DFT results

According to r2SCAN, the nitrogen–zirconium complex (N<sub>i</sub>–Zr<sub>Hf</sub>) in monoclinic HfO<sub>2</sub> (charge +3, C1 symmetry, local vibrational mode: the highest of 2) (remark: the structure may be metastable in r2SCAN) has a mode kinetic energy fraction on the defect N of 0.72, a modal KE fraction (O neighbour, 1.39 Å from defect N) of 0.13, a modal KE fraction (O neighbour, 1.44 Å from defect N) of 0.08 and a modal KE fraction (O neighbour, 1.43 Å from defect N) of 0.07.
At the r2SCAN level, H at the asymmetric 52.2° grain boundary (3 -4 0)/(2 -11 10) (Σ75) in CsCl-type NiAl (lowest arrangement found, 3.25 solute atoms per nm²) (remark: not checked against measurements) shows a mean E<sub>seg</sub> per solute atom (vs. most stable site in bulk NiAl, negative = bound) of -0.63 eV.
At the HSE06//r2SCAN+rVV10 level, the reaction NH2(surface) + HCl(g) → Cl(surface) + NH3(g) on rearranged form of α-cristobalite SiO2(101) with NH2, after replacing 0.6 NH2 per nm² by Cl (1.63 nm² cell) (remark: not checked against measurements; the surface is metastable, as it has a lower form) shows a mean energy change of the reaction on going from zero to this coverage of -0.26 eV.
At the PBEsol level, a single Ru adatom on bare Ti-terminated TiN(111) (no chemical reaction with the support) (remark: the same calculation in r2SCAN+rVV10 missed its lab check; includes a change of the slab's own moment; the program warned about an electronic state; the slab's magnetism may be an artefact) shows an adatom binding energy E<sub>b</sub>, free-atom reference (positive = bound) of 7.38 eV.
At the r2SCAN level, a Zn atom (bonded to 4 O; 3.62 Å from the defect) at an O vacancy (charge 0; the missing O was bonded to 2 In and 2 Ga; nearest metals Ga at 1.5 Å, Ga at 1.7 Å, In at 2.3 Å, In at 2.4 Å and Ga at 3.4 Å) in amorphous oxide with a metal composition of In:Ga:Zn = 4:1:1 (remark: not checked against measurements; a learned potential made the glass; the structure isn't a minimum in HSE06; with the core hole its sign may differ) shows a Zn 1s XPS binding energy shift (initial-state approximation) referenced to the mean of all Zn sites in the defect-free film of 0.44 eV and an initial-state ΔBE(Zn 1s) vs. the same atom without the defect of 0.04 eV.
At the PBEsol ΔSCF on r2SCAN+rVV10 geometries level, a C atom (in C4H11OSi; bonded to 3 H and C) of reacted SiMe3(OEt) (split into C4H11OSi (on Ru) and CH3 (on Ru)) on bare Ru(0001) (coverage 0.99 per nm²) (remark: not checked against measurements; other products may be lower; the hole is probably overscreened in this small cell; a charge-transfer final state, so the main line may lie higher) shows a core-level C 1s binding-energy shift (relative to C bonded to 3 H and C in gaseous SiMe3(OEt), after adding the adsorbate-free surface's work function) of -0.54 eV.
According to ωB97X-D3(BJ), gaseous CF3CF=CHF (name: (Z)-1,2,3,3,3-pentafluoropropene) has a least positive Hirshfeld partial charge among the fluorine atoms of -0.07 e, a most positive fluorine Hirshfeld atomic charge of -0.06 e, a total Hirshfeld charge of the CH moiety of 0.11 e, a lowest Hirshfeld net atomic charge for carbon with no bonded hydrogen neighbour of -0.01 e and a highest Hirshfeld atomic charge of any C without C–H bonds of 0.21 e.
According to a mean-field microkinetic model on r2SCAN+rVV10//rev-vdW-DF2 (worse than guessing on published processes), thermal ALD of Ir on Ir(111) from IrH(CO)4, then O2, then NH3 (doses: 10 Pa for 2 s then 100 Pa for 10 s then 100 Pa for 10 s, with 5 s purges) (remark: this model missed its lab check; the model has no sink for the precursor's carbon, so any that stays limits growth) has a lowest deposition temperature within the ALD window, scanned from 50 to 400 °C of 50 °C.